Within transition-state theory on r²SCAN+rVV10, the reaction S-H* + InMe3 → S-InMe2* + CH4 (first ligand exchange) on Ge(100)-(2×1) with 0.5 ML SH and 0.5 ML H, one of each per dimer, every SH on the same side of the dimer row (lateral cell area of 1.28 nm²) (remark: this method missed its lab check on barriers) is found to have a log₁₀ of the first-order rate constant for reaction from the adsorbed state, in s⁻¹, at 300 °C of 7.8 and a log₁₀ of the first-order rate constant for reaction from the adsorbed state, in s⁻¹, at 400 °C of 8.6.
Within transition-state theory on ωB97M-V//r²SCAN+rVV10, the reaction O-H* + O-GeCl3* → (O)2GeCl2* + HCl (later ligand exchange; following O-H* + GeCl4 → O-GeCl3* + HCl; the grafted Ge is bonded to one O of the surface) on amorphous SiO2 with 4.1×10¹⁴ OH/cm² (lateral cell area of 1.45 nm²) (remark: r2SCAN+rVV10 missed its lab check on barriers; a higher saddle may lie on the way; one patch of a glass that a learned potential made) is found to have a log10 of the rate constant in s⁻¹ at 100 °C of -5.2, a log10 of the rate constant in s⁻¹ at 200 °C of -1.5, a log10 of the rate constant in s⁻¹ at 300 °C of 0.9 and a log10 of the rate constant in s⁻¹ at 400 °C of 2.6.